Calculated properties

compound; space group; system; method; remark; result
gas-phase reaction NbCp(CO)4 → NbCp(CO)3 + CO; -; -; ωB97M(2)//PBE0-D3(BJ); "not checked against measurements; a ground state's spin is unsure"; ΔH_298K of reaction 195.0 kJ mol⁻¹
W at the Σ5 (210)[001] symmetric tilt grain boundary in fcc Ir; -; substituting for Ir 1.8 Å from the boundary plane, one solute atom per 0.83 nm²; DFT-r2SCAN; this method missed its lab check; energy change on moving the solute from a substitutional site in bulk Ir to the segregation site 0.16 eV
4H-SiC; P63mc; W on C's site, on the 2b site with 4 Si neighbours at a mean 1.88 Å; DFT-HSE06; -; "zero-phonon line (ZPL) for hole capture at q = 0 1.75 eV; relaxation energy E_rel (hole capture, initial charge 0) 0.24 eV; average phonon energy for hole capture in charge state 0 88 meV; lower-bound estimate of the Huang–Rhys parameter S for hole trapping in charge state 0 2.7; classical barrier ΔEb for non-radiative hole capture in the 0 charge state 2.40 eV; emission peak energy for radiative hole capture in charge state 0 1.51 eV"
Cu_Ta in TaSi₂(101̄2) (Si-terminated, site depth 3.3 Å); -; -; r²SCAN+rVV10 on rescaled rev-vdW-DF2 geometries; the same calculation in rev-vdW-DF2 missed its lab check on pure metals; "substitutional energy of Cu at the Ta site (μ_Cu and μ_Ta from the pure solids) 2.97 eV; seg. energy (ref. like site at depth 4.2 Å, negative favors this site) -0.68 eV"
gas-phase dissociation InMe2(nPr) → InMe2 + nPr; -; -; B2GP-PLYP-D3(BJ)//ωB97X-D3(BJ); not checked against measurements; energy required to break the bond at T = 0 K 2.49 eV
a-Ga-Zn-O (cation ratio Ga:Zn = 1:2); -; "O atom (bonded to 2 Ga and 1 Zn; 2.57 Å from the defect) at interstitial H (charge +1; as a hydroxyl; nearest metals Ga at 2.4 Å, Zn at 2.5 Å, Zn at 2.6 Å, Ga at 2.8 Å and Zn at 3.1 Å)"; DFT-r2SCAN; "such values missed their lab check; a learned potential made the glass"; "¹⁷O quadrupole coupling constant (C_Q) 5.24 MHz; ηQ 0.30"
EtNH2 adsorbed on Si(100)-(2×1), with one H on each dimer atom; -; coverage 0.85 × 10¹⁴ cm⁻², molecular state; rev-vdW-DF2//r²SCAN+rVV10; not checked against measurements; binding energy to the surface (negative if bound) -0.30 eV
gaseous GeH2(AsH3); -; name: (arsine)dihydridogermanium; binary-encounter-Bethe (BEB) theory on Hartree-Fock orbitals with an ωB97M-V threshold; not checked against measurements; "rate coefficient for ionization by electron impact (Maxwell–Boltzmann distribution, k_BT_e = 2 eV) 7.5e-16 m³/s; rate coefficient for ionization by electron impact (Maxwell–Boltzmann distribution, k_BT_e = 3 eV) 4.5e-15 m³/s; rate coefficient for ionization by electron impact (Maxwell–Boltzmann distribution, k_BT_e = 5 eV) 2.3e-14 m³/s; rate coefficient for ionization by electron impact (Maxwell–Boltzmann distribution, k_BT_e = 10 eV) 9.3e-14 m³/s"
Al₂Ti; Cmmm, orthorhombic; Oᵢ, with lattice parameters ordered a < b; LAK + defect scattering theory; not checked against measurements; direction-averaged residual resistivity per atomic percent in the dilute limit 18.3 μΩ cm per at.%
3C-GaP; -; Zr_Ga, charge state +1; DFT-HSE06; from a small supercell, whose images affect the defect strongly; "Zr–P distance to the 4 nearest P neighbors 2.51 Å; radial force constant kr between Zr and each of its 4 nearest P neighbours 9.2 eV/Å²"
C-doped Rh(111) (one substitutional dopant, site 4.3 Å below the surface); -; relaxed C position: off-site; RPBE on rescaled rev-vdW-DF2 geometries; the same calculation in rev-vdW-DF2 missed its lab check on pure metals; substitutional defect formation energy (μ_C from gaseous CH₄ minus 2 H₂, μ_Rh from bulk solid Rh) 3.73 eV
amorphous phase of In-Ga-Zn-O with 1:1:2 cation stoichiometry; -; "O atom (bonded to 2 In and 2 Zn; 3.36 Å from the defect) at an O vacancy holding one H (charge -1; as H on metal; the missing O was bonded to 1 Ga and 2 Zn; nearest metals Ga at 1.8 Å, Zn at 2.0 Å, Zn at 2.6 Å, Zn at 3.2 Å and Zn at 3.7 Å)"; DFT-r2SCAN; "such values missed their lab check; a learned potential made the glass; it may ionize in a larger cell; metals trap two of the electrons, and in HSE06 such forms are almost never as stable as charge +1; includes a lasting rearrangement of the glass"; "¹⁷O quadrupole coupling constant (C_Q) 2.46 MHz; ηQ 0.11"
a-Si₃N₄ (F: 4.3 nm⁻², NH: 4.3 nm⁻²); -; "reaction SiMe3(NMe2) → SiMe3* + NMe2* (opening one of the surface's Si-N bonds; SiMe3(NMe2) = (dimethylamino)trimethylsilane), slab cell with a surface area of 1.16 nm²"; r²SCAN+rVV10; "not checked against measurements; its edge-sharing tetrahedra may be unusually reactive; one patch of a glass that a learned potential made; the slab has a lower form"; reaction energy from the separated reactants to the adsorbed products -0.77 eV
isolated neutral Be–Kr diatomic system; -; most stable electronic state found within the spin-unrestricted approach; scalar-relativistic CCSD(T); unlike r2SCAN's; "number of unpaired electrons (nα − nβ) at r = 0.1 Å 0.00; number of unpaired electrons (nα − nβ) at r = 0.4 Å 0.00; number of unpaired electrons (nα − nβ) at r = 0.45 Å 0.00; number of unpaired electrons (nα − nβ) at r = 0.5 Å 0.00; number of unpaired electrons (nα − nβ) at r = 0.6 Å 0.00"
polar orthorhombic (Pca21) Hf0.5Zr0.5O2 with uncompensated vacancies on 1.56% of the O sites; -; (001) film at -2% biaxial strain, one quasi-random Hf16Zr16O63 cell, uniform polarization reversal through the tetragonal structure; r²SCAN+rVV10; not checked against measurements; "ferroelectric switching barrier 63.1 meV per formula unit; E_reversed − E_initial (dopants fixed in place) -0.1 meV per formula unit; Ps = ΔP/2 along the c axis 60.9 μC/cm2"
aqueous Si-O scission with F⁻ as the etching species (SiF₃-OSiH₃ cluster for SiO₂); -; 3 additional explicit H₂O, etchant at 1 mol L⁻¹, associative reaction path; PBE0-D3(BJ)/SMD//B3LYP-D4; this method missed its lab check; "TS4 Gibbs energy ΔG referenced to the separate reactants at 25 °C (Si–O bond rupture) 4.7 kJ mol⁻¹; relative Gibbs energy of the post-reaction complex (25 °C, separated reactants as zero) -20.6 kJ mol⁻¹"
Sc₃Rh₅B₂; P4/mbm, tetragonal; crystal structure from r2SCAN; DFT-r2SCAN; -; "(ρ₀λ)_a, constant mean free path 27.4 ×10⁻¹⁶ Ω m²; ρλ along the c axis at constant λ 10.2 ×10⁻¹⁶ Ω m²; ρλ product (constant mean free path, from the direction-averaged conductivity) 17.5 ×10⁻¹⁶ Ω m²"
gas-phase dissociative electron attachment e⁻ + BuPO3H2 → CH3CHCH2CH2P(O)(OH)2⁻ (rearranged) + H; -; parent molecule: butylphosphonic acid; CCSD(T)//ωB97X-D3(BJ); not checked against measurements; reaction threshold energy from thermochemistry at 0 K 0.78 eV
adsorbed HBr on a hydroxylated rutile SnO₂(110) slab with 4.7 terminal OH and 4.7 bridging OH per square nanometre; -; coverage 0.78 per nm², reacted: split into Br (unbound) and H (on O), 1 Br-H bond opened; r²SCAN+rVV10; "not checked against measurements; depends on the slab's thickness; other products may be lower"; E_ads for reactive adsorption from the gas phase (negative if exothermic) -0.92 eV
amorphous phase of In-Ga-Zn-O with 2:2:1 cation stoichiometry; -; In atom (bonded to 5 O at 2.06 to 2.24 Å), pristine structure from quench run 2; LAK on r²SCAN geometries; "such values missed their lab check, which had only other elements; a learned potential made the glass"; indium-115 quadrupolar coupling C_Q 239 MHz
the gas-phase dissociative electron attachment e⁻ + Ge(OEt)2 → Ge(OEt)⁻ + OEt; -; -; r²SCAN-D4//ωB97X-D3(BJ); "not checked against measurements; a structure keeps a stray imaginary mode"; reaction threshold energy from thermochemistry at 0 K 2.94 eV
pristine molybdenum (110) substrate; -; "surface Mo atom (bonded to 10 Mo, and to 2 C of the adsorbate; level with the adsorbate-free surface's top heavy atom; one of 2 alike) beside intact adsorbed pyrrole, θ = 0.89 nm⁻²"; r²SCAN on r²SCAN+rVV10 geometries; -; "ground-state Bader charge of Mo 0.26 e; Mo Bader charge (core-hole state, incl. hole charge) -0.21 e"
gas-phase oxidative addition Ru(dmbd)(CO)2 + SiH2Cl2 → RuH(SiHCl2)(dmbd)(CO)2; -; dmbd: 2,3-dimethylbutadiene; ωB97X-D3(BJ); -; "Hirshfeld stockholder charge of the first reactant's ruthenium atom 0.30 e; d(Si–H) of the reacting bond in the second reactant 1.47 Å; Si-H Mayer BO (reacting bond, reactant 2) 0.94; q_Hirshfeld(Si) in reactant 2 0.35 e"
non-crystalline Al₃O₃N; -; one Ar atom, most favorable site in one cell, center to nearest glass atom 2.14 Å before insertion, shortest contact after insertion 2.49 Å for Ar–Al; r²SCAN on r²SCAN+rVV10 geometries; "not checked against measurements; a learned potential made the glass; bonds of the glass change"; E_sol (vs. free gas, < 0 if bound) 2.58 eV